At the r²SCAN ΔSCF on r²SCAN+rVV10 geometries level, a C atom (in CO; bonded to O, and to 3 Cu of the surface) of reacted W(CO)6 (split into C5O5W (on Cu) and CO (on Cu)) on pristine copper (111) substrate (adsorbate coverage of 1.14 per nm²) (remark: its lab check passed, but had no case like this; other products may be lower) shows a C 1s binding energy (referenced to the Fermi level, calibrated to one measured line) of 285.61 eV.
According to rev-vdW-DF2, the surface reaction BH2F_ads → BHF_ads + H_ads on single-crystal Mo(321) has a boron-hydrogen distance in the activated complex (bond being broken) of 1.69 Å, an absolute value of the transition-state imaginary frequency, frozen slab of 402 1/cm, a net QTAIM charge on the adsorbate in the transition state of -0.96 e and a zero-point energy contribution to the forward activation barrier of -0.10 eV.
According to a mean-field microkinetic model on rev-vdW-DF2 (worse than guessing on published processes), thermal ALD of Al3Ta on Al-terminated Al3Ta(110) from Ta((CH3)3CN)(N(CH3)2)3, then AlH3(N(CH3)3) (doses: 10 Pa for 2 s then 100 Pa for 10 s, with 5 s purges) (remark: this model missed its lab check; growth from the precursor alone may be false; the model has no sink for the precursor's carbon, so any that stays limits growth; some by-products' volatility is assumed; saturation is unsure, as dense layers rebuild the surface; the cycles deposit an excess of the co-reactant's metal, off the film's composition; the co-reactant alone keeps depositing its own metal) has a net growth per cycle (GPC) of Al at 400 °C of 1.2e+06 atoms/nm² and a net growth per cycle (GPC) of Ta at 400 °C of 3.4 atoms/nm².
At the HSE06+D3(BJ)//r²SCAN+rVV10 level, a single Rh adatom on bare InAs(110) (remark: the same calculation in r2SCAN+rVV10 missed its lab check on metal adatoms; the adatom is metastable, as it's lower once it enters or rearranges the surface; it lies within the top layers, so is no ordinary adatom) shows a ΔE_ads from the free atom (negative = exothermic) of -3.755 eV.
According to LAK on r²SCAN geometries, an O atom (neighbours Ga at 1.83 Å (which has 4 O), Zn at 2.04 Å (4 O), In at 2.20 Å (6 O); 3.07 Å from the defect) at an O vacancy (charge +1; the missing O was bonded to 1 Ga and 2 Zn; nearest metals Ga at 1.8 Å, Zn at 2.0 Å, Zn at 2.3 Å, Ga at 3.2 Å and Ga at 3.5 Å) in amorphous In-Ga-Zn oxide (In:Ga:Zn = 1:4:1) (remark: a learned potential made the glass; this form is never the stable one in HSE06) has an integrated s spin density within the atom's PAW sphere of 0.003 electrons and a p spin population ρ_p inside the atom's PAW sphere of 0.033 electrons.
At the ωB97M-V/SMD//B3LYP-D4 with no outer waters and a literature proton hydration energy level, H⁺ release from aqueous [Ru(C6H6O7)(H2O)4]⁺ with elimination of H2O to form dissolved [Ru(C6H5O7)(H2O)3] (ligand, in any protonation state: citrate) (remark: this method missed its lab check; the method's mean absolute error on like measurements is 4.1 log units) shows a −log₁₀ K_a (T = 25 °C) of -5.8 and a Δ_rG° at 25 °C of -33.0 kJ mol⁻¹.
According to DD-PBE0, self-trapped holes (a peroxide at charge +2) in amorphous In-Ga-Zn oxide (In:Ga:Zn = 4:2:3) (on atoms within a few Å of an O site at the top of the valence band, originally bonded to Zn at 1.93 Å, Zn at 2.02 Å, In at 2.06 Å) (remark: a learned potential made the glass; not checked against measurements, and a related check on crystals missed; one site in one model) has a (2+/0) charge transition level below the CBM of 1.81 eV and a (2+/0) charge transition level above the VBM of 1.29 eV.
At the HSE06 on r²SCAN+rVV10 geometries level, a free-standing (100) film of 6 cation layers cut from antipolar orthorhombic (Pbca) Hf0.5Zr0.5O2 (indexed on a 10.0 × 5.2 × 5.1 Å cell, Hf and Zr in alternate planes, with 2 × (O replaced by NH) on each face per 27 Å² cell) (remark: not checked against measurements) shows a surface energy (mean of both faces, relative to the crystal and free NH3 and H2O at 0 K) of 2.84 J/m2, an E_form referenced to monoclinic P21/c bulk and free molecular NH3 and H2O at 0 K of 838.2 meV per cation, a bulk energy difference ΔE, parent phase minus monoclinic (P21/c) phase of 55.4 meV per cation and a reaction energy relative to the bare film per O replaced by NH, with NH3 consumed and H2O released (negative if favorable) of 0.823 eV.
According to rev-vdW-DF2, Ta on W's site in free-standing monolayer WSSe (Janus 2H) (remark: not checked against measurements) has an E_form (neutral) relative to body-centered cubic Ta and W of -0.50 eV.
According to rev-vdW-DF2 with spin-orbit coupling, a parallel bilayer of ZrS2 on H-MoTe2 in AbA BcA stacking (stacking sequence read from the bottom up, capital letters denote anions, lattice-matched by strain) (remark: not checked against measurements; rough, as the gap is nearly or fully closed) has a valence band maximum at the K point with respect to the top-surface vacuum level of -5.497 eV, a layer-projected weight of the valence band maximum (VBM) on layer 1 from the bottom of 100 %, a layer-projected weight of the valence band maximum (VBM) on layer 2 from the bottom of 0.00 %, a CB edge position (M point) vs. top vacuum level of -5.614 eV, a projected weight of the lowest-energy conduction band state on layer 1 from the bottom of 3 % and a projected weight of the lowest-energy conduction band state on layer 2 from the bottom of 97 %.
At the r²SCAN level, Sr substituting for Hf in monoclinic HfO2 (space group P21/c) (N↑ − N↓ equivalent to 1 μB at q = -1 and 0 μB at q = -2) (remark: one charge is never the lowest (negative U); from an extrapolated curve; such values missed their lab check) shows a reorganization energy in charge state -1, from the optimized geometry of charge state -2 of 0.92 eV and a Huang-Rhys parameter for charge state -1, from the relaxed geometry of charge state -2 of 30.
At the DD-RSH-CAM level, a substitutional Zr dopant in Ge (remark: an unsure finite-size correction; spin-orbit coupling matters here, and is left out; less sure for a partly filled d or f shell; a charge may not be stable; this method missed its lab check) shows a (0/1-) charge transition level above the VBM of 0.67 eV and a (0/1-) charge transition level below the CBM of 0.05 eV.
At the scalar-relativistic Hartree-Fock level, a free pair of neutral potassium and iridium atoms (lowest-lying state found, measured from the free-atom dissociation limit) (remark: not checked against measurements; lacks spin-orbit coupling, which matters here) shows an interatomic potential energy U(r) at r = 1 Å of 146.1 eV, an interatomic potential energy U(r) at r = 1.1 Å of 93.60 eV, an interatomic potential energy U(r) at r = 1.2 Å of 60.99 eV, an interatomic potential energy U(r) at r = 1.3 Å of 40.06 eV, an interatomic potential energy U(r) at r = 1.4 Å of 26.42 eV and an interatomic potential energy U(r) at r = 1.5 Å of 17.57 eV.
According to HSE06 on r²SCAN geometries, an O atom (bonded to 2 In, 1 Ga and 1 Zn at 1.85 to 2.27 Å) in amorphous In-Ga-Zn-O (In:Ga:Zn = 3:1:2) (quenched sample no. 1, free of defects) (remark: such values missed their lab check; a learned potential made the glass) has a ¹⁷O quadrupole coupling C_Q (eQV_zz/h) of 3.24 MHz.
At the PBEsol on HSE06 geometries level, Cu substituting for Ga in beta-Ga2O3 (space group C2/m) (charge -1, spin 1/2, on the Ga site with 6 O at a mean 2.00 Å, about C1 symmetry, nucleus: O with 2 Ga at 1.82 Å and 1 Cu at 1.95 Å, 1.95 Å from the atom with the most spin) shows a ¹⁷O isotropic hyperfine coupling constant of -67.8 MHz, a uniaxial hyperfine constant b of the oxygen-17 nucleus (A∥ = a + 2b) of -11.6 MHz, a C_Q(¹⁷O) of 7.11 MHz and an atomic spin population (Voronoi partitioning) of 0.074 electrons.
At the ωB97X-D3(BJ) level, gaseous Ni(PF3)3⁺ (doublet, cation of: tris(trifluorophosphine)nickel) shows a shortest distance from the central nickel atom to a ligand phosphorus atom of 2.241 Å, a center-to-ligand d_max(Ni–P) of 2.259 Å, a smallest P–Ni–P valence angle of 101 degrees and a widest P–Ni–P angle of 159 degrees.
At the r²SCAN level, ZrO2:(La,Nb) in the polar Pca2₁ phase, on 3.12% and 3.12% of cation sites respectively (zero external stress, random alloy modelled by one Zr30LaNbO64 SQS) shows a direction-averaged clamped-strain static permittivity of 27.2, a long-axis (a) static dielectric constant, strain-clamped of 22.7, a low-frequency dielectric constant along [010], clamped cell of 29.6 and a static dielectric constant along the polar c axis at fixed strain of 29.4.
According to CCSD(T)//ωB97X-D3(BJ), the electron-induced cleavage of a free GaCl2(OH) molecule into neutral GaCl2, the OH⁺ fragment ion and 2 outgoing electrons (remark: not checked against measurements) has a 0 K thermochemical threshold energy of 17.27 eV.
According to PBEsol on r²SCAN+rVV10 geometries, perovskite CaTiO3 with 1 Mg for Ca in 8 formula units (stress-free, space group Pm, pseudocubic axes a ≤ b ≤ c) (remark: not checked against measurements) has a mean Born dynamical charge of calcium in the a direction of 2.42 e, a mean Born charge of calcium in the b direction of 2.42 e, a Born effective charge along c averaged over all Ca ions of 2.46 e, a mean Born dynamical charge of magnesium in the a direction of 2.42 e, a mean Born charge of magnesium in the b direction of 2.25 e and a Born effective charge along c averaged over all Mg ions of 2.11 e.
At the GGA-PBEsol level, the H_O defect in a Mo(110)/m-HfO2(010)/Mo(110) MIM structure with 5.6 additional O atoms per nm² (1.8 Å from the outermost atomic plane of the electrode at interface 1, coordinated by 2 Hf and 1 Mo, 9.4×10¹³ cm⁻²) (remark: one site in one model; not checked against measurements) shows a defect formation energy at the electrode Fermi level, referenced to H2 and O2 molecules of 4.00 eV.
According to PBEsol + Kubo-Greenwood, randomly distributed substitutional Si on Co sites in hexagonal Co (space group P63/mmc) (12.0 for every 100 sites of the host lattice, starting from ferromagnetic order, stationary atoms, mean over transport directions, conductivities of both spins summed) (remark: not checked against measurements; spin mixing could raise it) has a residual resistivity ρ_0 of 44.8 μΩ cm and a concentration-normalised residual resistivity of the defects of 3.7 μΩ cm per % of sites.
According to transition-state theory with Eckart tunneling on ωB97M-V//ωB97X-D3(BJ), the gas-phase protolysis Rh(Me-amd)(CO)2 + HCOOH → Rh(HCOO)(CO)2 + HMe-amd (HMe-amd: N,N'-dimethylacetamidine, Me-amd: N,N'-dimethylacetamidinate) (remark: this method missed its lab check on rates; overstated, as the saddle lies below the reactants) has a log10 of the reaction efficiency k/k_coll at 100 °C in the high-pressure limit of -6.9, a log10 of the reaction efficiency k/k_coll at 200 °C in the high-pressure limit of -6.8, a log10 of the reaction efficiency k/k_coll at 300 °C in the high-pressure limit of -6.7 and a log10 of the reaction efficiency k/k_coll at 400 °C in the high-pressure limit of -6.6.
At the ωB97M-V without VV10//ωB97X-D3(BJ) level, gaseous MgBr (name: magnesium monobromide) (remark: not checked against measurements) shows a mean static electronic polarisability of 10.5 Å³.
According to HSE06-D3//r²SCAN+rVV10, benzaldehyde adsorbed on amorphous SiO2 with 4.1 OH per nm² (intact molecule, surface coverage 0.69 nm^-2) (remark: the same calculation in r2SCAN+rVV10 missed its lab check; one small patch, and a learned potential made the glass; the surface is metastable, as it has a lower form; at best metastable, as a reacted form is lower in r2SCAN+rVV10) has an adsorption energy (negative if bound) of -1.42 eV.
According to ωB97M-V//ωB97X-D3(BJ), the gas-phase ion-pair formation e⁻ + Ge(hmds) → Ge⁻ + hmds⁺ (rearranged) + e⁻ (hmds: bis(trimethylsilyl)amido) (remark: not checked against measurements) has a 0 K thermochemical threshold energy of 8.14 eV.
At the r²SCAN with HSE06 band edges + a hydrogenic model with r²SCAN's band mass level, a Na interstitial in bixbyite In2O3 (growth conditions chosen to minimise the dopant's formation energy, Na chemical potential -1.35 eV referenced to the element) (remark: a lower state may be missing; not checked against measurements) shows a defect formation energy at the valence band maximum (q = 0) of 1.63 eV.
At the r²SCAN ΔSCF on r²SCAN+rVV10 geometries level, a C atom (bonded to 3 H and C) of intact adsorbed EtI on TiN(100) (clean surface) (adsorbate coverage of 0.86 per nm²) (remark: not checked against measurements) shows a core-level C 1s binding-energy shift (relative to C bonded to 3 H and C in gaseous EtI, after adding the adsorbate-free surface's work function) of -2.09 eV, an initial-state part of the C 1s shift (relative to C bonded to 3 H and C in gaseous EtI, after adding the adsorbate-free surface's work function) of 0.31 eV and a final-state (screening) part of the C 1s shift (relative to C bonded to 3 H and C in gaseous EtI, after adding the adsorbate-free surface's work function) of -2.40 eV.
At the LAK on r²SCAN geometries level, an O atom (neighbours In at 2.12 Å (which has 5 O), In at 2.17 Å (6 O), In at 2.23 Å (5 O), In at 2.24 Å (6 O); 2.74 Å from the defect) at an O vacancy (charge +1; the missing O was bonded to 4 In; nearest metals In at 2.2 Å, In at 2.2 Å, In at 2.3 Å, In at 2.7 Å and In at 3.8 Å) in amorphous In-Ga-Zn-O (In:Ga:Zn = 4:1:1) (remark: a learned potential made the glass; it may ionize in a larger cell; this form is never the stable one in HSE06) shows an integrated s spin density within the atom's PAW sphere of 0.009 electrons and a p spin population ρ_p inside the atom's PAW sphere of 0.054 electrons.
According to binary-encounter-Bethe (BEB) theory on Hartree-Fock orbitals with an ωB97M-V threshold, gaseous Ir(NH3) (name: ammineiridium) (remark: not checked against measurements; Hartree-Fock's electronic state may differ from DFT's) has a maximum total electron ionization cross section σ_max of 10.9 Å² and an energy of the electron-impact ionisation cross-section maximum of 63 eV.
According to r²SCAN-D4//PBE0-D3(BJ), the gas-phase reaction AsH2(nPr) → AsH3 + propene (remark: not checked against measurements) has an enthalpy of reaction at 298 K of 88.4 kJ mol⁻¹.
At the r²SCAN + Landauer transport level, interstitial O at the Σ7 (321)[-111] symmetric tilt grain boundary in CsCl-type RuAl (solute coverage of 3.0 nm⁻²) (remark: this method missed its lab check on pure metals' clean boundaries; may not be converged) shows a ΔRA relative to the clean boundary of 0.040 fΩ m², an area-specific resistance of 1.16 fΩ m², a mean reflection coefficient for electrons of 61.2 % and a Landauer conductance divided by cross-sectional area of 0.5303 ×10¹⁵ S/m².
According to harmonic transition-state theory on optB88-vdW//rev-vdW-DF2, N2H4* + O* → NH2NH* + OH* on Ru(0001) (5.9 O/nm² precoverage) (supercell area of 1.02 nm²) (remark: the same calculation in rev-vdW-DF2 missed its lab check on clean surfaces' barriers) has a log10 of the site-normalized backward rate constant in s⁻¹ at unit coverages, 300 °C of 9.2.